[rev-vdW-DF2//r²SCAN+rVV10] amorphous WO3 with 4.1 × 10¹⁴ OH/cm² (model of W native oxide), bis(cyclopentadienyl)ruthenium adsorbed, supercell area of 1.46 nm² (remark: not checked against measurements; one patch of a glass that a learned potential made): molecular E_ads, negative for exothermic adsorption = -0.88 eV
[ωB97M-V//ωB97X-D3(BJ)] gas-phase ion-pair formation e⁻ + n-C6H14 → CH3CH2CH2CH2CH2⁺ (rearranged) + CH3⁻ + e⁻, parent molecule: hexane (remark: not checked against measurements): thermodynamic threshold energy at 0 K = 10.57 eV
[rev-vdW-DF2 on r²SCAN+rVV10 geometries] Ta2O5 (amorphous), reaction Ta-O + H2O → Ta-OH + H-O of one molecule with one Ta-O bond, for one 2.06 Å Ta–O bond chosen for its low-energy transition state, attacked Ta coordinated by 5 O, leaving O by 2 Ta, Ta–O–Ta angle 139° (remark: the same calculation in r2SCAN+rVV10 missed its lab check on reaction energies; a learned potential made the glass; other bonds change too; the search is unsure in glasses with a metal; the attacked bond doesn't fully break): reaction energy relative to the gas-phase molecule and the pristine glass (negative = exothermic) = -0.48 eV
[r²SCAN+rVV10 on rescaled r²SCAN geometries] molybdenum (Mo) (Im-3m), bound vacancy–hydrogen pair, vacancy creation plus H insertion from a H2 gas reservoir, H–Mo coordination number 5 (remark: not checked against measurements): dissolution energy neglecting zero-point vibrations = 2.74 eV, zero-point-corrected dissolution energy (zero-point term from r²SCAN) = 2.73 eV
[LAK ΔSCF on r²SCAN geometries] a-InGaZnO4, O atom (of a hydroxyl; neighbours Zn at 2.07 Å (which has 5 O), In at 2.30 Å (5 O); H at 0.971 Å; 0.97 Å from the defect) at interstitial H (charge -1; as a hydroxyl; nearest metals Zn at 2.4 Å, Ga at 2.4 Å, Zn at 2.5 Å, In at 2.7 Å and In at 2.8 Å) (remark: a learned potential made the glass; metals trap two of the electrons, and in HSE06 such forms are almost never as stable as charge +1; without the cell's charged background, about 0.2 eV higher per unit of positive charge): O 1s XPS binding energy shift vs. the mean over O atoms in the defect-free film = 0.74 eV
[r²SCAN + T-matrix] 3C-silicon carbide, lithium at the carbon position, q = +3, off-site relaxation to a geometry resembling Li_i + neighboring vacancy (remark: not checked against measurements; the defect's scattering is probably a little low; a weak resonance can come from the cell's size): frequency of resonant phonon scattering = 5.5 THz
[RPBE on rescaled rev-vdW-DF2 geometries] F at a subsurface interstitial site of the Ni/Si-terminated NiSi(111) surface, axes b < a < c, the most weakly bound atom of an adsorbed layer of 5.2 F atoms/nm² (4 per cell), with the others left on the surface, most stable site 2.15 to 4.3 Å deep (remark: the same calculation in rev-vdW-DF2 missed its lab check on pure metals): ΔE relative to on-surface F = 3.68 eV
[r²SCAN+rVV10] Ir adatom on freestanding h-BN monolayer with one B vacancy and 3 O substituents on its rim (remark: this method missed its lab check): binding energy at the most stable site, relative to the free atom (positive = bound) = 1.52 eV, transition-state energy for penetration relative to the free atom = 0.35 eV, energy change on moving one Ir atom from the bulk to its most stable site = 6.07 eV, energy at the through-sheet saddle point with respect to bulk iridium = 7.93 eV, lowest-energy-site energy with respect to an adatom on the pristine monolayer = -0.45 eV, relative energy of the pass-through transition state (zero: adatom on pristine sheet) = 1.41 eV
[transition-state theory on r²SCAN+rVV10] SiOCH model surface of methylated a-SiO2 (2.8 Si-CH3/nm², 1.4 OH/nm²), H2 adsorbed on a full inhibitor layer of acetic acid (bound by AcOH + OH* → C2H3O2* + H2O; 0.7 per nm²), 1.45 nm² supercell, gas pressure 10 Pa (remark: this method missed its lab check on layers' densities and losses; one patch of a glass that a learned potential made; the slab may have a lower form): lg θ_eq for molecular adsorption at 250 °C, with no reactions considered = -7.4
[LAK] CsCl-type YIn, after r2SCAN structural relaxation: areal ballistic conductance for transport normal to the (001) plane = 0.298 ×10¹⁵ S/m², areal ballistic conductance for transport normal to the (110) plane = 0.309 ×10¹⁵ S/m², areal ballistic conductance for transport normal to the (111) plane = 0.307 ×10¹⁵ S/m²
[rev-vdW-DF2] SiH2Cl on Si-terminated tetragonal MoSi2(112) with 14.5 preadsorbed F atoms per nm², A = 1.24 nm² (remark: this method missed its lab check on clean surfaces; the surface itself rearranges; the layer rearranges into a higher form than its reference, and a lower one may exist; the layer has a lower arrangement that the search missed; may include a further rebuilding of the surface): E_f [SiH4(g)/HCl(g)/H2(g) reference] = -0.84 eV
[RPBE//rev-vdW-DF2] CN adsorbed on N/Ti-terminated TiN(100) (remark: the same calculation in rev-vdW-DF2 missed its lab check): E_f [CH4(g)/NH3(g)/H2(g) reference] = 2.74 eV
[CCSD(T)//ωB97X-D3(BJ)] gaseous V(O)Me, name: methyloxovanadium (remark: not checked against measurements; spin-contaminated): IE_v = 7.96 eV
[optB88-vdW//rev-vdW-DF2] NH3* + I* → NH2* + HI* on CoAl(110) (Al/Co termination) (remark: the same calculation in rev-vdW-DF2 missed its lab check): ΔE‡ from the separately adsorbed reactants = 1.92 eV
[LAK on r²SCAN geometries] InAs (F-43m) at a substitutional Te doping level of 5.6×10²⁰ cm⁻³ (As-site dopant fraction x = 3.12%), ordered doping with neutral centers, lattice parameters constrained to undoped r2SCAN+rVV10 values, excluding spin-orbit coupling (remark: not checked against measurements): E_F − E_C (rigid-band approximation, undoped host at the same electron concentration) = 1.183 eV, rigid-band density of states at the Fermi level of the undoped host at the same electron concentration = 3.2e+21 per eV per cm³
[r²SCAN-D4//PBE0-D3(BJ)] gas-phase reaction InBr3(OMe2) → InBr3 + Me2O (remark: this method missed its lab check): bond-breaking enthalpy at 298 K = 87.9 kJ/mol
[DFT-r2SCAN] Hf0.5Zr0.5O2:Gd (Pca2₁, 12.5% cation-site substitution, 3.12% of O sites vacant for charge balance), stress-free, Hf14Zr14Gd4O62 SQS supercell, one configuration (remark: not checked against measurements): mean high-frequency relative permittivity = 4.73
[HSE06//r²SCAN+rVV10] fluorinated β-Ga2O3(010) (rearranged, terminal + bridging F) with 2.9 HF/nm² adsorbed, cell area 1.37 nm² (remark: a rebuilt layer, which a real surface needn't reach): vacuum-referenced VBM of the slab's upper half = -9.31 eV, conduction band edge of the slab's upper half on the absolute (vacuum) scale = -4.70 eV
[HSE06 on r²SCAN geometries] amorphous In-Ga-Zn oxide (In:Ga:Zn = 3:1:1), O atom (bonded to 2 In, 1 Ga and 1 Zn; 2.79 Å from the defect) at an O vacancy holding two H (charge 0; as two H on metals; the missing O was bonded to 2 In and 2 Zn; nearest metals Zn at 1.9 Å, In at 2.2 Å, Zn at 2.5 Å, In at 2.5 Å and Zn at 3.0 Å) (remark: such values missed their lab check; a learned potential made the glass): ¹⁷O quadrupole coupling constant (C_Q) = 1.71 MHz
[DFT-r2SCAN] amorphous InGaZnO_x (In/Ga/Zn molar ratio 3/2/1), O atom (bonded to 2 Ga and 2 Zn at 1.90 to 2.05 Å), pristine, quenched model 2 (remark: such values missed their lab check; a learned potential made the glass): ¹⁷O quadrupole coupling constant (C_Q) = 2.59 MHz, asymmetry parameter η of the electric field gradient tensor = 0.31
[RPBE//rev-vdW-DF2] the reaction PtCl2(CO)2* + SiI3* → PtCl(CO)2* + SiClI3* on Si-terminated PtSi(011) (axes b < a < c) (remark: this method puts whole depositions too far uphill; a pose with a barely broken bond is lower; a bond is so stretched that an adsorbate may be little more than its pieces): reaction energy relative to isolated adsorbed species, without coadsorbate interactions = -0.14 eV
[r²SCAN + defect scattering theory] Al (Fm-3m), interstitial F: dρ_0/dc (c → 0) = 2.75 μΩ cm per at.%
[harmonic transition-state theory on optB88-vdW//rev-vdW-DF2] reaction CuO(hfac)* → Cu(hfac)* + O* on Cu(111), hfac: hexafluoroacetylacetonate (remark: the same calculation in rev-vdW-DF2 missed its lab check on barriers): decadic logarithm of the forward rate coefficient in s⁻¹ at 200 °C = 7.8, decadic logarithm of the forward rate coefficient in s⁻¹ at 300 °C = 8.6, decadic logarithm of the forward rate coefficient in s⁻¹ at 400 °C = 9.1, base-10 logarithm of the per-site reverse rate constant in s⁻¹ at 300 °C and unit coverages = 10.4
[DFT-r2SCAN] interstitial F in amorphous In-Ga-Zn oxide (In:Ga:Zn = 1:1:4), at a site where it rests at charge -1 as a fluoride ion, with F bonded to Zn at 2.05 Å, In at 2.14 Å, Zn at 2.18 Å, Fermi level at the conduction band minimum, against ½F2 (remark: a learned potential made the glass; not checked against measurements; one site in one model; includes a lasting rearrangement of the glass): E_form, charge state -1 = -3.25 eV